Calculated properties

Task: estimate the r2SCAN meta-GGA result for D1a WNi₄.
Answer: a-axis lattice constant 5.684 Å, lattice parameter c 3.515 Å, density 12.24 g/cc, mean nearest-neighbour (NN) spacing 2.509 Å, minimum distance from W to its nearest neighbors 2.517 Å and maximum first-shell bond length around tungsten 2.542 Å
In the lab, it shows a = 5.73, c = 3.533 Å (β, D1a MoNi4-type).

Q: What does r2SCAN meta-GGA give for cubic Nb3 O8 W1 in #221 (remark: without LO-TO splitting)?
A: The highest phonon wavenumber at q = 0 (without LO–TO splitting) is 549 cm^-1.

Task: estimate the r2SCAN meta-GGA result for tetragonal N3 Sc4 in #139.
Answer: electronic density of states near the Fermi level (within about 0.2 eV) 0.341 states/eV per atom

Q: What does HSE06 hybrid DFT give for rhombohedral As1 Ba1 Bi1 O6 Sr1 in #146?
A: The formation enthalpy is -1.93 eV atom⁻¹.

Q: What does r2SCAN meta-GGA give for rhombohedral Ga3 Gd1 O6 in #146 (uniaxial [0001] strain of -2.4%) (remark: without LO-TO splitting)?
A: The highest phonon wavenumber at q = 0 (without LO–TO splitting) is 707 cm^-1.

Task: estimate the r2SCAN meta-GGA result for tetragonal Cu2 Hg1 Se4 Si1 in #121.
Answer: lowest zone-center optical phonon frequency (negative if imaginary) 35.06 cm^-1

Task: estimate the DFT (PBEsol) result for Ge4SSeTe2 in R3m (-1.5% biaxial strain in the (0001) plane).
Answer: lowest zone-center optical phonon frequency (negative if imaginary) 54.11 cm^-1

Q: What does optB88-vdW give for monoclinic In1 Sb1 Se1 Te2 in #12 (under uniaxial strain of +3% in the [010] direction, other dimensions fixed)?
A: The strain energy is 5.533 meV atom⁻¹ and the uniaxial tensile stress (negative in compression) is 1.764 GPa.